Relaxed structures from a DFT study of these cases:
- a 2-atom Zn cluster on bare GaN(10-10)
- a single Zn adatom on bare GaN(10-10)
- a 3-atom Zn cluster on bare GaN(10-10)
- a 4-atom Zn cluster on bare GaN(10-10)
- a 5-atom Zn cluster on bare GaN(10-10)
- a 6-atom Zn cluster on bare GaN(10-10)

They can include metastable forms and reference structures, such as a clean host or a free molecule. Learned potentials proposed many of the starting structures, and made any amorphous part.

A slab (Ga48N48Zn5), relaxed in r2SCAN+rVV10 with the first 48 atoms held:
101
Lattice="10.8451 0 0 -4.9375 9.0948 0 0 0 27.6" pbc="T T F"
N 8.517 0.959 2
N 0.464 2.475 2
N 3.256 3.991 2
N 6.048 5.507 2
N -2.005 7.022 2
N 0.787 8.538 2
Ga 1.319 0.9 2.248
Ga 4.111 2.416 2.248
Ga 6.903 3.932 2.248
Ga -1.15 5.448 2.248
Ga 1.642 6.964 2.248
Ga 4.434 8.479 2.248
Ga 6.825 0.746 2.797
Ga -1.228 2.262 2.797
Ga 1.564 3.778 2.797
Ga 4.356 5.293 2.797
Ga -3.697 6.809 2.797
Ga -0.904 8.325 2.797
N 3.105 0.939 2.882
N 5.898 2.455 2.882
N -2.156 3.97 2.882
N 0.637 5.486 2.882
N 3.429 7.002 2.882
N -4.624 8.518 2.882
N 7.118 0.207 4.729
N -0.935 1.723 4.729
N 1.857 3.238 4.729
N 4.649 4.754 4.729
N -3.404 6.27 4.729
N -0.612 7.786 4.729
Ga -0.011 0.02 4.779
Ga 2.781 1.536 4.779
Ga 5.573 3.052 4.779
Ga -2.48 4.567 4.779
Ga 0.312 6.083 4.779
Ga 3.105 7.599 4.779
N 1.699 0.199 5.649
Ga 8.215 1.514 5.622
N 4.491 1.715 5.649
Ga 0.162 3.03 5.622
N 7.284 3.231 5.649
Ga 2.955 4.546 5.622
N -0.77 4.747 5.649
Ga 5.747 6.062 5.622
N 2.023 6.263 5.649
Ga -2.306 7.578 5.622
N 4.815 7.778 5.649
Ga 0.486 9.093 5.622
Ga 1.387 0.758 7.494
N 8.499 0.952 7.496
Ga 4.199 2.281 7.492
N 0.463 2.478 7.48
Ga 6.97 3.795 7.511
N 3.268 3.992 7.468
Ga -1.082 5.312 7.493
N 6.047 5.517 7.497
Ga 1.723 6.838 7.49
N -2.006 7.022 7.47
Ga 4.51 8.334 7.514
N 0.786 8.54 7.469
Ga 9.598 2.281 8.345
Ga 6.78 0.753 8.407
N 3.097 0.96 8.362
N 5.878 2.478 8.418
Ga 1.581 3.805 8.361
N -2.162 3.998 8.414
Ga 4.328 5.311 8.397
N 0.633 5.5 8.376
Ga -3.689 6.847 8.388
N 3.402 7.027 8.416
Ga -0.914 8.344 8.377
N -4.634 8.55 8.417
Ga 2.808 1.505 10.2
N 1.887 3.24 10.211
N 4.636 4.744 10.249
Ga 0.359 6.077 10.201
N -0.591 7.765 10.178
N 7.087 0.175 10.295
N 9.91 1.693 10.262
Ga 5.577 3.038 10.318
Ga 8.342 4.539 10.302
N -3.368 6.275 10.277
Ga 3.132 7.576 10.313
Ga 5.915 9.067 10.325
Ga 0.14 3.121 10.847
Ga 8.111 1.642 10.885
Ga 5.676 6.188 10.877
N 1.718 0.214 11.114
N -0.752 4.725 11.147
N 4.817 7.773 11.15
N 4.468 1.72 11.164
N 7.277 3.236 11.15
N 2.031 6.245 11.18
Ga -2.267 7.615 11.198
Ga 5.347 0.012 11.27
Ga 2.97 4.553 11.351
Zn 3.565 2.676 12.768
Zn 1.279 7.027 12.802
Zn -0.852 5.647 12.876
Zn 2.354 0.556 13.01
Zn -0.828 8.005 13.356

A slab (Ga48N48Zn5), relaxed in r2SCAN+rVV10 with the first 48 atoms held:
101
Lattice="10.8451 0 0 -4.9375 9.0948 0 0 0 27.6" pbc="T T F"
N 8.517 0.959 2
N 0.464 2.475 2
N 3.256 3.991 2
N 6.048 5.507 2
N -2.005 7.022 2
N 0.787 8.538 2
Ga 1.319 0.9 2.248
Ga 4.111 2.416 2.248
Ga 6.903 3.932 2.248
Ga -1.15 5.448 2.248
Ga 1.642 6.964 2.248
Ga 4.434 8.479 2.248
Ga 6.825 0.746 2.797
Ga -1.228 2.262 2.797
Ga 1.564 3.778 2.797
Ga 4.356 5.293 2.797
Ga -3.697 6.809 2.797
Ga -0.904 8.325 2.797
N 3.105 0.939 2.882
N 5.898 2.455 2.882
N -2.156 3.97 2.882
N 0.637 5.486 2.882
N 3.429 7.002 2.882
N -4.624 8.518 2.882
N 7.118 0.207 4.729
N -0.935 1.723 4.729
N 1.857 3.238 4.729
N 4.649 4.754 4.729
N -3.404 6.27 4.729
N -0.612 7.786 4.729
Ga -0.011 0.02 4.779
Ga 2.781 1.536 4.779
Ga 5.573 3.052 4.779
Ga -2.48 4.567 4.779
Ga 0.312 6.083 4.779
Ga 3.105 7.599 4.779
N 1.699 0.199 5.649
Ga 8.215 1.514 5.622
N 4.491 1.715 5.649
Ga 0.162 3.03 5.622
N 7.284 3.231 5.649
Ga 2.955 4.546 5.622
N -0.77 4.747 5.649
Ga 5.747 6.062 5.622
N 2.023 6.263 5.649
Ga -2.306 7.578 5.622
N 4.815 7.778 5.649
Ga 0.486 9.093 5.622
Ga 1.398 0.754 7.508
N 8.505 0.951 7.483
Ga 4.186 2.283 7.493
N 0.475 2.48 7.482
Ga 6.969 3.804 7.491
N 3.268 3.998 7.471
Ga -1.079 5.322 7.491
N 6.045 5.514 7.48
Ga 1.716 6.83 7.494
N -2.01 7.028 7.483
Ga 4.511 8.331 7.51
N 0.775 8.533 7.474
Ga 9.613 2.267 8.336
Ga 6.792 0.746 8.375
N 3.103 0.974 8.394
N 5.891 2.474 8.4
Ga 1.584 3.807 8.369
N -2.161 3.979 8.388
Ga 4.342 5.324 8.402
N 0.626 5.502 8.395
Ga 7.123 6.851 8.392
N 3.397 7.024 8.404
Ga -0.923 8.354 8.398
N -4.646 8.555 8.407
N 7.106 0.181 10.244
Ga 5.564 3.039 10.242
N 1.887 3.234 10.234
Ga -2.471 4.566 10.222
N 4.637 4.748 10.23
Ga 0.34 6.072 10.239
N -3.4 6.261 10.231
N -0.592 7.788 10.235
Ga 2.783 1.476 10.277
N 9.923 1.69 10.255
Ga 3.154 7.553 10.297
Ga 5.933 9.035 10.351
Ga 8.145 1.607 10.868
Ga 0.127 3.135 10.855
N 1.719 0.196 11.124
Ga -2.342 7.662 11.125
N 4.81 7.754 11.138
Ga 5.388 0.042 11.244
N 4.498 1.721 11.177
N 7.294 3.233 11.153
N -0.764 4.732 11.15
Ga 5.699 6.127 11.157
N 2.016 6.237 11.198
Ga 2.955 4.576 11.262
Zn 3.923 2.845 12.702
Zn 6.803 4.465 12.732
Zn -1.493 5.902 12.709
Zn 1.27 7.361 12.658
Zn 5.482 3.331 14.558

A slab (Ga48N48Zn5), relaxed in r2SCAN+rVV10 with the first 48 atoms held:
101
Lattice="10.8451 0 0 -4.9375 9.0948 0 0 0 27.6" pbc="T T F"
N 8.517 0.959 2
N 0.464 2.475 2
N 3.256 3.991 2
N 6.048 5.507 2
N -2.005 7.022 2
N 0.787 8.538 2
Ga 1.319 0.9 2.248
Ga 4.111 2.416 2.248
Ga 6.903 3.932 2.248
Ga -1.15 5.448 2.248
Ga 1.642 6.964 2.248
Ga 4.434 8.479 2.248
Ga 6.825 0.746 2.797
Ga -1.228 2.262 2.797
Ga 1.564 3.778 2.797
Ga 4.356 5.293 2.797
Ga -3.697 6.809 2.797
Ga -0.904 8.325 2.797
N 3.105 0.939 2.882
N 5.898 2.455 2.882
N -2.156 3.97 2.882
N 0.637 5.486 2.882
N 3.429 7.002 2.882
N -4.624 8.518 2.882
N 7.118 0.207 4.729
N -0.935 1.723 4.729
N 1.857 3.238 4.729
N 4.649 4.754 4.729
N -3.404 6.27 4.729
N -0.612 7.786 4.729
Ga -0.011 0.02 4.779
Ga 2.781 1.536 4.779
Ga 5.573 3.052 4.779
Ga -2.48 4.567 4.779
Ga 0.312 6.083 4.779
Ga 3.105 7.599 4.779
N 1.699 0.199 5.649
Ga 8.215 1.514 5.622
N 4.491 1.715 5.649
Ga 0.162 3.03 5.622
N 7.284 3.231 5.649
Ga 2.955 4.546 5.622
N -0.77 4.747 5.649
Ga 5.747 6.062 5.622
N 2.023 6.263 5.649
Ga -2.306 7.578 5.622
N 4.815 7.778 5.649
Ga 0.486 9.093 5.622
Ga 1.38 0.764 7.49
N 8.532 0.969 7.495
Ga 4.187 2.286 7.493
N 0.463 2.476 7.468
Ga 6.98 3.801 7.511
N 3.258 3.992 7.47
Ga -1.085 5.301 7.492
N 6.04 5.513 7.495
Ga 1.725 6.829 7.494
N -2.013 7.013 7.468
Ga 4.515 8.336 7.514
N 0.785 8.54 7.479
Ga 6.819 0.774 8.342
N 3.096 0.95 8.375
Ga -1.21 2.304 8.402
N 5.877 2.475 8.414
Ga 1.553 3.797 8.373
N -2.165 3.998 8.415
Ga 4.321 5.309 8.387
N 0.624 5.505 8.361
Ga -3.697 6.843 8.396
N 3.408 7.027 8.416
Ga -0.937 8.327 8.359
N -4.631 8.553 8.415
Ga 2.759 1.496 10.199
N 1.86 3.212 10.173
Ga 0.328 6.045 10.199
N -0.627 7.763 10.209
N 7.142 0.189 10.258
N -0.89 1.73 10.288
Ga 5.611 3.059 10.303
Ga -2.471 4.556 10.313
N 4.626 4.729 10.278
N -3.39 6.274 10.251
Ga 3.133 7.557 10.325
Ga 5.901 9.078 10.312
Ga 5.357 0.075 10.839
Ga 8.167 1.67 10.88
Ga 5.678 6.192 10.876
N 4.497 1.694 11.142
N 7.285 3.239 11.148
N 2.001 6.254 11.117
N 1.711 0.178 11.176
Ga 2.901 4.531 11.196
N -0.763 4.769 11.154
N 4.815 7.776 11.151
Ga 0.189 3.101 11.261
Ga -2.313 7.567 11.342
Zn 1.479 1.219 12.809
Zn -1.059 6.033 12.762
Zn 3.773 2.288 12.875
Zn 1.381 5.919 13.017
Zn 1.752 3.53 13.342

A slab (Ga48N48Zn5), relaxed in r2SCAN+rVV10 with the first 48 atoms held:
101
Lattice="10.8451 0 0 -4.9375 9.0948 0 0 0 27.6" pbc="T T F"
N 8.517 0.959 2
N 0.464 2.475 2
N 3.256 3.991 2
N 6.048 5.507 2
N -2.005 7.022 2
N 0.787 8.538 2
Ga 1.319 0.9 2.248
Ga 4.111 2.416 2.248
Ga 6.903 3.932 2.248
Ga -1.15 5.448 2.248
Ga 1.642 6.964 2.248
Ga 4.434 8.479 2.248
Ga 6.825 0.746 2.797
Ga -1.228 2.262 2.797
Ga 1.564 3.778 2.797
Ga 4.356 5.293 2.797
Ga -3.697 6.809 2.797
Ga -0.904 8.325 2.797
N 3.105 0.939 2.882
N 5.898 2.455 2.882
N -2.156 3.97 2.882
N 0.637 5.486 2.882
N 3.429 7.002 2.882
N -4.624 8.518 2.882
N 7.118 0.207 4.729
N -0.935 1.723 4.729
N 1.857 3.238 4.729
N 4.649 4.754 4.729
N -3.404 6.27 4.729
N -0.612 7.786 4.729
Ga -0.011 0.02 4.779
Ga 2.781 1.536 4.779
Ga 5.573 3.052 4.779
Ga -2.48 4.567 4.779
Ga 0.312 6.083 4.779
Ga 3.105 7.599 4.779
N 1.699 0.199 5.649
Ga 8.215 1.514 5.622
N 4.491 1.715 5.649
Ga 0.162 3.03 5.622
N 7.284 3.231 5.649
Ga 2.955 4.546 5.622
N -0.77 4.747 5.649
Ga 5.747 6.062 5.622
N 2.023 6.263 5.649
Ga -2.306 7.578 5.622
N 4.815 7.778 5.649
Ga 0.486 9.093 5.622
Ga 1.398 0.754 7.508
N 8.506 0.951 7.481
Ga 4.186 2.283 7.494
N 0.476 2.479 7.482
Ga 6.969 3.804 7.491
N 3.268 3.998 7.471
Ga -1.078 5.322 7.49
N 6.046 5.513 7.48
Ga 1.717 6.83 7.494
N -2.009 7.028 7.482
Ga 4.511 8.331 7.511
N 0.775 8.533 7.475
Ga 9.614 2.265 8.334
Ga 6.792 0.746 8.373
N 3.104 0.974 8.395
N 5.892 2.474 8.403
Ga 1.585 3.807 8.369
N -2.159 3.978 8.388
Ga 4.343 5.324 8.402
N 0.626 5.502 8.396
Ga 7.123 6.851 8.39
N 3.397 7.024 8.406
Ga -0.923 8.353 8.398
N -4.645 8.555 8.406
N 7.109 0.182 10.242
Ga 5.562 3.037 10.245
N 1.886 3.231 10.235
Ga -2.471 4.566 10.219
N 4.64 4.745 10.23
Ga 0.343 6.073 10.238
N -3.397 6.261 10.229
N -0.594 7.786 10.236
Ga 2.779 1.472 10.277
N 9.924 1.69 10.253
Ga 3.159 7.556 10.299
Ga 5.936 9.036 10.351
Ga 8.145 1.611 10.863
Ga 0.125 3.135 10.853
N 1.715 0.199 11.139
N -0.764 4.734 11.149
Ga -2.345 7.664 11.12
N 4.813 7.759 11.144
Ga 5.391 0.042 11.239
N 4.494 1.717 11.178
N 7.293 3.236 11.156
Ga 5.699 6.129 11.153
N 2.019 6.238 11.197
Ga 2.956 4.575 11.258
Zn 3.908 2.834 12.703
Zn 6.812 4.471 12.731
Zn -1.484 5.9 12.71
Zn 1.277 7.366 12.656
Zn 5.45 3.38 14.552

A slab (Ga48N48Zn5), relaxed in PBEsol with the first 48 atoms held:
101
Lattice="10.8451 0 0 -4.9375 9.0948 0 0 0 27.6" pbc="T T F"
N 8.517 0.959 2
N 0.464 2.475 2
N 3.256 3.991 2
N 6.048 5.507 2
N -2.005 7.022 2
N 0.787 8.538 2
Ga 1.319 0.9 2.248
Ga 4.111 2.416 2.248
Ga 6.903 3.932 2.248
Ga -1.15 5.448 2.248
Ga 1.642 6.964 2.248
Ga 4.434 8.479 2.248
Ga 6.825 0.746 2.797
Ga -1.228 2.262 2.797
Ga 1.564 3.778 2.797
Ga 4.356 5.293 2.797
Ga -3.697 6.809 2.797
Ga -0.904 8.325 2.797
N 3.105 0.939 2.882
N 5.898 2.455 2.882
N -2.156 3.97 2.882
N 0.637 5.486 2.882
N 3.429 7.002 2.882
N -4.624 8.518 2.882
N 7.118 0.207 4.729
N -0.935 1.723 4.729
N 1.857 3.238 4.729
N 4.649 4.754 4.729
N -3.404 6.27 4.729
N -0.612 7.786 4.729
Ga -0.011 0.02 4.779
Ga 2.781 1.536 4.779
Ga 5.573 3.052 4.779
Ga -2.48 4.567 4.779
Ga 0.312 6.083 4.779
Ga 3.105 7.599 4.779
N 1.699 0.199 5.649
Ga 8.215 1.514 5.622
N 4.491 1.715 5.649
Ga 0.162 3.03 5.622
N 7.284 3.231 5.649
Ga 2.955 4.546 5.622
N -0.77 4.747 5.649
Ga 5.747 6.062 5.622
N 2.023 6.263 5.649
Ga -2.306 7.578 5.622
N 4.815 7.778 5.649
Ga 0.486 9.093 5.622
Ga 1.38 0.763 7.495
N 8.533 0.969 7.498
Ga 4.187 2.285 7.497
N 0.463 2.476 7.471
Ga 6.98 3.8 7.515
N 3.257 3.992 7.473
Ga -1.085 5.301 7.496
N 6.04 5.513 7.499
Ga 1.725 6.828 7.498
N -2.013 7.014 7.472
Ga 4.515 8.335 7.519
N 0.786 8.54 7.482
Ga 6.819 0.773 8.351
N 3.096 0.95 8.387
Ga -1.209 2.302 8.411
N 5.877 2.476 8.422
Ga 1.554 3.795 8.38
N -2.165 3.999 8.424
Ga 4.322 5.307 8.397
N 0.624 5.505 8.372
Ga -3.697 6.841 8.403
N 3.407 7.026 8.425
Ga -0.935 8.328 8.366
N -4.631 8.553 8.425
Ga 2.76 1.497 10.217
N 1.86 3.212 10.185
Ga 0.329 6.042 10.214
N -0.628 7.76 10.22
N 7.144 0.187 10.269
N -0.887 1.73 10.3
Ga 5.612 3.057 10.314
Ga -2.472 4.553 10.324
N 4.625 4.726 10.289
N -3.387 6.274 10.264
Ga 3.135 7.555 10.336
Ga 5.9 9.077 10.323
Ga 5.358 0.073 10.852
Ga 8.165 1.674 10.883
Ga 5.675 6.196 10.88
N 2.001 6.256 11.141
N 1.708 0.178 11.198
N 4.5 1.694 11.165
N 7.283 3.242 11.169
Ga 2.9 4.528 11.214
N -0.766 4.769 11.176
N 4.813 7.779 11.17
Ga 0.192 3.1 11.275
Ga -2.311 7.569 11.349
Zn 1.48 1.233 12.819
Zn -1.06 6.04 12.772
Zn 3.762 2.31 12.883
Zn 1.367 5.915 13.032
Zn 1.74 3.54 13.362

A slab (Ga48N48Zn5), relaxed in rev-vdW-DF2 with the first 48 atoms held:
101
Lattice="10.8451 0 0 -4.9375 9.0948 0 0 0 27.6" pbc="T T F"
N 8.517 0.959 2
N 0.464 2.475 2
N 3.256 3.991 2
N 6.048 5.507 2
N -2.005 7.022 2
N 0.787 8.538 2
Ga 1.319 0.9 2.248
Ga 4.111 2.416 2.248
Ga 6.903 3.932 2.248
Ga -1.15 5.448 2.248
Ga 1.642 6.964 2.248
Ga 4.434 8.479 2.248
Ga 6.825 0.746 2.797
Ga -1.228 2.262 2.797
Ga 1.564 3.778 2.797
Ga 4.356 5.293 2.797
Ga -3.697 6.809 2.797
Ga -0.904 8.325 2.797
N 3.105 0.939 2.882
N 5.898 2.455 2.882
N -2.156 3.97 2.882
N 0.637 5.486 2.882
N 3.429 7.002 2.882
N -4.624 8.518 2.882
N 7.118 0.207 4.729
N -0.935 1.723 4.729
N 1.857 3.238 4.729
N 4.649 4.754 4.729
N -3.404 6.27 4.729
N -0.612 7.786 4.729
Ga -0.011 0.02 4.779
Ga 2.781 1.536 4.779
Ga 5.573 3.052 4.779
Ga -2.48 4.567 4.779
Ga 0.312 6.083 4.779
Ga 3.105 7.599 4.779
N 1.699 0.199 5.649
Ga 8.215 1.514 5.622
N 4.491 1.715 5.649
Ga 0.162 3.03 5.622
N 7.284 3.231 5.649
Ga 2.955 4.546 5.622
N -0.77 4.747 5.649
Ga 5.747 6.062 5.622
N 2.023 6.263 5.649
Ga -2.306 7.578 5.622
N 4.815 7.778 5.649
Ga 0.486 9.093 5.622
Ga 1.383 0.759 7.513
N 8.532 0.969 7.512
Ga 4.189 2.282 7.516
N 0.463 2.477 7.487
Ga 6.982 3.797 7.533
N 3.257 3.992 7.488
Ga -1.082 5.297 7.514
N 6.04 5.513 7.514
Ga 1.727 6.824 7.517
N -2.013 7.014 7.488
Ga 4.517 8.332 7.537
N 0.785 8.54 7.498
Ga 6.821 0.77 8.383
N 3.095 0.951 8.425
Ga -1.209 2.297 8.443
Ga 1.557 3.791 8.415
Ga 4.325 5.303 8.428
N 0.624 5.505 8.41
Ga -3.696 6.837 8.436
Ga -0.933 8.324 8.4
N 5.878 2.476 8.46
N -2.165 3.998 8.461
N 3.408 7.027 8.463
N -4.631 8.553 8.463
N 1.857 3.216 10.236
N 7.145 0.187 10.312
Ga 2.762 1.496 10.27
N -0.888 1.73 10.346
N 4.624 4.727 10.335
Ga 0.33 6.036 10.267
N -3.386 6.275 10.311
N -0.633 7.757 10.269
Ga 5.611 3.051 10.367
Ga -2.468 4.549 10.375
Ga 3.136 7.551 10.388
Ga 5.904 9.075 10.376
Ga 5.361 0.065 10.927
Ga 8.168 1.667 10.973
Ga 5.68 6.187 10.967
N 4.495 1.692 11.234
N 7.28 3.245 11.247
N -0.765 4.77 11.248
N 1.996 6.261 11.213
N 4.813 7.781 11.249
N 1.709 0.187 11.269
Ga 0.194 3.095 11.341
Ga 2.901 4.527 11.281
Ga -2.314 7.569 11.411
Zn 1.466 1.21 12.944
Zn -1.087 6.027 12.885
Zn 3.803 2.299 13.014
Zn 1.391 5.978 13.158
Zn 1.746 3.555 13.472

A slab (Ga48N48Zn5), relaxed in PBEsol with the first 48 atoms held:
101
Lattice="10.8451 0 0 -4.9375 9.0948 0 0 0 27.6" pbc="T T F"
N 8.517 0.959 2
N 0.464 2.475 2
N 3.256 3.991 2
N 6.048 5.507 2
N -2.005 7.022 2
N 0.787 8.538 2
Ga 1.319 0.9 2.248
Ga 4.111 2.416 2.248
Ga 6.903 3.932 2.248
Ga -1.15 5.448 2.248
Ga 1.642 6.964 2.248
Ga 4.434 8.479 2.248
Ga 6.825 0.746 2.797
Ga -1.228 2.262 2.797
Ga 1.564 3.778 2.797
Ga 4.356 5.293 2.797
Ga -3.697 6.809 2.797
Ga -0.904 8.325 2.797
N 3.105 0.939 2.882
N 5.898 2.455 2.882
N -2.156 3.97 2.882
N 0.637 5.486 2.882
N 3.429 7.002 2.882
N -4.624 8.518 2.882
N 7.118 0.207 4.729
N -0.935 1.723 4.729
N 1.857 3.238 4.729
N 4.649 4.754 4.729
N -3.404 6.27 4.729
N -0.612 7.786 4.729
Ga -0.011 0.02 4.779
Ga 2.781 1.536 4.779
Ga 5.573 3.052 4.779
Ga -2.48 4.567 4.779
Ga 0.312 6.083 4.779
Ga 3.105 7.599 4.779
N 1.699 0.199 5.649
Ga 8.215 1.514 5.622
N 4.491 1.715 5.649
Ga 0.162 3.03 5.622
N 7.284 3.231 5.649
Ga 2.955 4.546 5.622
N -0.77 4.747 5.649
Ga 5.747 6.062 5.622
N 2.023 6.263 5.649
Ga -2.306 7.578 5.622
N 4.815 7.778 5.649
Ga 0.486 9.093 5.622
Ga 1.398 0.755 7.511
N 8.505 0.952 7.485
Ga 4.187 2.283 7.498
N 0.475 2.48 7.485
Ga 6.969 3.803 7.497
N 3.268 3.998 7.474
Ga -1.078 5.321 7.495
N 6.045 5.514 7.483
Ga 1.717 6.83 7.498
N -2.01 7.028 7.485
Ga 4.51 8.331 7.515
N 0.775 8.534 7.478
Ga 9.614 2.265 8.343
Ga 6.794 0.745 8.383
N 3.103 0.975 8.406
N 5.891 2.473 8.415
Ga 1.584 3.806 8.378
N -2.16 3.979 8.399
Ga 4.343 5.324 8.406
N 0.627 5.502 8.405
Ga 7.123 6.85 8.395
N 3.396 7.026 8.417
Ga -0.923 8.354 8.402
N -4.645 8.555 8.414
N 1.891 3.231 10.247
Ga -2.47 4.567 10.235
N 4.639 4.748 10.237
N -3.4 6.263 10.236
N -0.595 7.787 10.24
N 7.106 0.178 10.257
Ga 2.782 1.473 10.292
N 9.926 1.684 10.264
Ga 5.564 3.04 10.262
Ga 0.342 6.071 10.251
Ga 3.157 7.553 10.316
Ga 5.936 9.033 10.36
Ga 8.144 1.613 10.871
Ga 0.125 3.135 10.858
Ga -2.345 7.664 11.12
Ga 5.388 0.038 11.249
N 1.714 0.2 11.155
N 4.496 1.717 11.2
N 7.294 3.237 11.177
N -0.762 4.732 11.165
Ga 5.699 6.129 11.161
N 2.019 6.236 11.219
N 4.812 7.76 11.164
Ga 2.96 4.576 11.269
Zn 3.93 2.85 12.719
Zn 6.832 4.49 12.747
Zn -1.489 5.906 12.725
Zn 1.23 7.347 12.67
Zn 5.442 3.447 14.572

A slab (Ga48N48Zn5), relaxed in rev-vdW-DF2 with the first 48 atoms held:
101
Lattice="10.8451 0 0 -4.9375 9.0948 0 0 0 27.6" pbc="T T F"
N 8.517 0.959 2
N 0.464 2.475 2
N 3.256 3.991 2
N 6.048 5.507 2
N -2.005 7.022 2
N 0.787 8.538 2
Ga 1.319 0.9 2.248
Ga 4.111 2.416 2.248
Ga 6.903 3.932 2.248
Ga -1.15 5.448 2.248
Ga 1.642 6.964 2.248
Ga 4.434 8.479 2.248
Ga 6.825 0.746 2.797
Ga -1.228 2.262 2.797
Ga 1.564 3.778 2.797
Ga 4.356 5.293 2.797
Ga -3.697 6.809 2.797
Ga -0.904 8.325 2.797
N 3.105 0.939 2.882
N 5.898 2.455 2.882
N -2.156 3.97 2.882
N 0.637 5.486 2.882
N 3.429 7.002 2.882
N -4.624 8.518 2.882
N 7.118 0.207 4.729
N -0.935 1.723 4.729
N 1.857 3.238 4.729
N 4.649 4.754 4.729
N -3.404 6.27 4.729
N -0.612 7.786 4.729
Ga -0.011 0.02 4.779
Ga 2.781 1.536 4.779
Ga 5.573 3.052 4.779
Ga -2.48 4.567 4.779
Ga 0.312 6.083 4.779
Ga 3.105 7.599 4.779
N 1.699 0.199 5.649
Ga 8.215 1.514 5.622
N 4.491 1.715 5.649
Ga 0.162 3.03 5.622
N 7.284 3.231 5.649
Ga 2.955 4.546 5.622
N -0.77 4.747 5.649
Ga 5.747 6.062 5.622
N 2.023 6.263 5.649
Ga -2.306 7.578 5.622
N 4.815 7.778 5.649
Ga 0.486 9.093 5.622
Ga 1.398 0.75 7.529
N 8.506 0.952 7.498
Ga 4.189 2.279 7.517
N 0.475 2.48 7.498
Ga 6.972 3.799 7.517
N 3.268 3.998 7.489
Ga -1.077 5.316 7.516
N 6.045 5.513 7.5
Ga 1.72 6.825 7.516
N -2.01 7.028 7.502
Ga 4.514 8.327 7.532
N 0.776 8.534 7.494
Ga 6.797 0.745 8.413
N 3.103 0.971 8.438
Ga -1.23 2.263 8.376
Ga 1.583 3.803 8.408
N -2.161 3.98 8.438
Ga 4.346 5.317 8.443
N 0.626 5.504 8.442
Ga 7.126 6.843 8.432
N 3.4 7.024 8.448
Ga -0.919 8.347 8.437
N 5.89 2.475 8.452
N -4.644 8.553 8.454
N 7.107 0.178 10.296
Ga 2.785 1.471 10.333
N 9.926 1.687 10.305
Ga 5.567 3.035 10.317
N 1.891 3.231 10.287
Ga -2.467 4.56 10.294
N 4.638 4.747 10.293
Ga 0.345 6.066 10.308
N 7.443 6.262 10.294
N -0.594 7.786 10.297
Ga 3.157 7.55 10.356
Ga 5.934 9.035 10.413
Ga 0.13 3.13 10.943
Ga 8.15 1.603 10.956
N 1.712 0.211 11.229
N -0.764 4.736 11.24
Ga 5.694 6.129 11.238
Ga -2.346 7.664 11.186
N 4.803 7.771 11.241
Ga 5.395 0.039 11.304
N 4.493 1.718 11.265
N 7.293 3.236 11.253
Ga 2.953 4.575 11.328
N 2.019 6.244 11.28
Zn 3.859 2.82 12.827
Zn 1.3 7.385 12.799
Zn 6.81 4.495 12.874
Zn -1.482 5.917 12.875
Zn 5.457 3.297 14.737

A slab (Ga48N48Zn6), relaxed in r2SCAN+rVV10 with the first 48 atoms held:
102
Lattice="10.8451 0 0 -4.9375 9.0948 0 0 0 27.6" pbc="T T F"
N 8.517 0.959 2
N 0.464 2.475 2
N 3.256 3.991 2
N 6.048 5.507 2
N -2.005 7.022 2
N 0.787 8.538 2
Ga 1.319 0.9 2.248
Ga 4.111 2.416 2.248
Ga 6.903 3.932 2.248
Ga -1.15 5.448 2.248
Ga 1.642 6.964 2.248
Ga 4.434 8.479 2.248
Ga 6.825 0.746 2.797
Ga -1.228 2.262 2.797
Ga 1.564 3.778 2.797
Ga 4.356 5.293 2.797
Ga -3.697 6.809 2.797
Ga -0.904 8.325 2.797
N 3.105 0.939 2.882
N 5.898 2.455 2.882
N -2.156 3.97 2.882
N 0.637 5.486 2.882
N 3.429 7.002 2.882
N -4.624 8.518 2.882
N 7.118 0.207 4.729
N -0.935 1.723 4.729
N 1.857 3.238 4.729
N 4.649 4.754 4.729
N -3.404 6.27 4.729
N -0.612 7.786 4.729
Ga -0.011 0.02 4.779
Ga 2.781 1.536 4.779
Ga 5.573 3.052 4.779
Ga -2.48 4.567 4.779
Ga 0.312 6.083 4.779
Ga 3.105 7.599 4.779
N 1.699 0.199 5.649
Ga 8.215 1.514 5.622
N 4.491 1.715 5.649
Ga 0.162 3.03 5.622
N 7.284 3.231 5.649
Ga 2.955 4.546 5.622
N -0.77 4.747 5.649
Ga 5.747 6.062 5.622
N 2.023 6.263 5.649
Ga -2.306 7.578 5.622
N 4.815 7.778 5.649
Ga 0.486 9.093 5.622
Ga 1.386 0.765 7.491
N 8.527 0.963 7.494
Ga 4.188 2.288 7.498
N 0.468 2.477 7.465
Ga 6.967 3.803 7.5
N 3.263 3.995 7.471
Ga -1.079 5.306 7.488
N 6.036 5.515 7.496
Ga 1.724 6.829 7.496
N -2.013 7.013 7.468
Ga 4.513 8.331 7.518
N 0.785 8.542 7.477
Ga 6.815 0.768 8.347
N 3.099 0.952 8.38
Ga -1.203 2.292 8.388
N 5.883 2.479 8.434
Ga 1.557 3.802 8.377
N 8.674 3.982 8.388
Ga 4.321 5.31 8.403
N 0.624 5.508 8.362
Ga -3.699 6.848 8.395
N 3.403 7.027 8.427
Ga -0.935 8.327 8.364
N -4.63 8.555 8.412
Ga 2.757 1.495 10.21
N 1.867 3.215 10.166
Ga -2.451 4.574 10.235
Ga 0.321 6.054 10.211
N -3.388 6.273 10.241
N -0.619 7.772 10.202
N 7.129 0.188 10.27
N -0.885 1.722 10.273
Ga 5.59 3.059 10.315
N 4.627 4.735 10.298
Ga 3.121 7.543 10.345
Ga 5.919 9.07 10.315
Ga 5.341 0.078 10.871
Ga 8.189 1.634 10.862
Ga 5.687 6.2 10.896
N -0.771 4.755 11.098
N 4.812 7.781 11.146
N 1.722 0.166 11.183
N 4.494 1.706 11.173
Ga 0.196 3.101 11.245
N 7.305 3.233 11.191
Ga 2.889 4.527 11.242
N 1.984 6.249 11.155
Ga -2.269 7.549 11.389
Zn 1.52 1.184 12.839
Zn 3.703 2.401 12.873
Zn -1.337 5.832 12.886
Zn 7.732 4.119 13.047
Zn 1.175 5.929 13.005
Zn 1.6 3.531 13.353
